When the ligand transfer F* + In(CH3)3 → CH3* + InF(CH3)2, which hands CH3 to a top Si atom (originally bonded to 3 N and 1 F) on β-Si₃N₄(0001) slab whose surface carries 6.0 F atoms and 6.0 NH species per nm² (1.50 nm² cell) is calculated with transition-state theory on HSE06-D3(BJ)//r2SCAN+rVV10 (remark: r2SCAN+rVV10 missed its lab check on barriers; a higher saddle may lie on the way), the log10 of the rate of crossing the barrier in s⁻¹ (from the gas at 1 Torr, per free site, 150 °C) is -17.0, the log10 of the rate of crossing the barrier in s⁻¹ (from the gas at 1 Torr, per free site, 250 °C) is -14.0, the log10 of the rate of crossing the barrier in s⁻¹ (from the gas at 1 Torr, per free site, 350 °C) is -11.9, the log10 of the rate constant of crossing the barrier in s⁻¹ (from the adsorbed state, 150 °C) is -11.5, the log10 of the rate constant of crossing the barrier in s⁻¹ (from the adsorbed state, 250 °C) is -7.2 and the log10 of the rate constant of crossing the barrier in s⁻¹ (from the adsorbed state, 350 °C) is -4.3. When the reaction NH2* + H2O2 → OOH* + NH3 (surface group's replacement) on (101̄0) surface of AlN with one NH₂ group on each outermost aluminum atom and one hydrogen atom on each outermost nitrogen atom (0.93 nm² cell) is calculated with transition-state theory on HSE06-D3(BJ)//r2SCAN+rVV10 (remark: not checked against measurements; other bonds change too), the log10 of the rate of crossing the barrier in s⁻¹ (from the gas at 1 Torr, per free site, 100 °C) is -1.7, the log10 of the rate of crossing the barrier in s⁻¹ (from the gas at 1 Torr, per free site, 200 °C) is -1.2, the log10 of the rate of crossing the barrier in s⁻¹ (from the gas at 1 Torr, per free site, 300 °C) is -0.9, the log10 of the rate of crossing the barrier in s⁻¹ (from the gas at 1 Torr, per free site, 400 °C) is -0.7, the log10 of the rate constant of crossing the barrier in s⁻¹ (from the adsorbed state, 100 °C) is 0.2 and the log10 of the rate constant of crossing the barrier in s⁻¹ (from the adsorbed state, 200 °C) is 2.7. When the etch step (*Si)3Si(OH) + H2O(g) → (*Si)2Si(OH)2 + *SiH (H2O breaking the Si-Si back bond) on Si(111), with one OH on each top Si atom (1.15 nm² cell) is calculated with transition-state theory on r2SCAN+rVV10 (remark: this method missed its lab check on barriers), the log10 of the rate of crossing the barrier in s⁻¹ (from the gas at 1 Torr, per free site, 250 °C) is -8.4, the log10 of the rate of crossing the barrier in s⁻¹ (from the gas at 1 Torr, per free site, 600 °C) is -4.4, the log10 of the rate constant of crossing the barrier in s⁻¹ (from the adsorbed state, 25 °C) is -17.1, the log10 of the rate constant of crossing the barrier in s⁻¹ (from the adsorbed state, 250 °C) is -4.4 and the log10 of the rate constant of crossing the barrier in s⁻¹ (from the adsorbed state, 600 °C) is 2.4. We ran transition-state theory on r2SCAN+rVV10 on the etch step (*Ge)SiI3 + HF(g) → *GeH + SiI3F(g) (HF breaking the last Si-Ge back bond) on hydrogen-terminated germanium (111) with one Ge-H bond per top-layer atom (1.25 nm² cell) (remark: this method missed its lab check on barriers; a lower path may exist) and found that its log10 of the rate of crossing the barrier in s⁻¹ (from the gas at 1 Torr, per free site, 25 °C) is -23.1, its log10 of the rate of crossing the barrier in s⁻¹ (from the gas at 1 Torr, per free site, 250 °C) is -12.0, its log10 of the rate of crossing the barrier in s⁻¹ (from the gas at 1 Torr, per free site, 600 °C) is -5.9, its log10 of the rate constant of crossing the barrier in s⁻¹ (from the adsorbed state, 25 °C) is -18.1 and its log10 of the rate constant of crossing the barrier in s⁻¹ (from the adsorbed state, 250 °C) is -5.4.